compound & symmetry & functional & remark & ΔH$_{f}$ [eV/atom] \\
\hline
LaAuTe & No. 129 & PBEsol+D3(BJ) & doubtful: it includes the strain energy of another functional's geometry & -1.03 \\